MgZnO2(11-20) surface (#156) (4.9 Å thick film) was studied in GGA-PBE (remark: doubtful: it includes the strain energy of another functional's geometry), where its surface formation energy equals 1.33 J m⁻².
Within r²SCAN, TiGeSi2O8 (#5) is found to have an average volume per atom of 15.8 Å3/atom.
Within PBE+rVV10L, WMo(010) surface (#65) (9.0 Å thick film) (remark: doubtful: it includes the strain energy of another functional's geometry) is found to have a surface formation energy of 3.47 J m⁻².
Sn5Si3 (#215) was studied in r²SCAN, where its bulk modulus K equals 57 GPa.
monoclinic Nb6C5(110) surface (4.5 Å thick film) was studied in GGA-PBE, where its density of states within about 0.2 eV of the Fermi energy equals 0.723 states/eV per atom.
The (10-10) surface of Pd2Si (P-62m) (11.2 Å film) was studied in GGA-PBE, where its calculated band gap E_g equals 0.00 eV. In experiments on bulk Pd2Si (P-62m), the band gap is 0 eV (a metal, no gap).
Within GGA-PBE, the (010) surface of Ge2BiSbTe5 (Cm) (9.2 Å film) is found to have a surface formation energy of 0.17 J m⁻².
Within DFT-LDA, a sheet of tetradymite (Bi2Te2S) (R-3m) (2 layers) is found to have an ionization energy of 5.32 eV.
Within PBE0@PBE, LaTaO4(010) surface (#13) (11.3 Å thick film) is found to have a conduction band minimum below the vacuum level of 1.54 eV.
Within MACE-MPA-0 (machine-learned potential), Sb substituting for Te in Pb2TeS (P4/mmm) (1 in 8) is found to have a ΔE_sub of 1.03 eV.
Within GGA-PBE, Li9Bi2Sb (Immm) is found to have an average volume per atom of 19.0 Å3/atom.
W3TiSi2C6 (#157) was studied in WC, where its density of states within about 0.4 eV of the Fermi energy equals 0.434 states/eV per atom.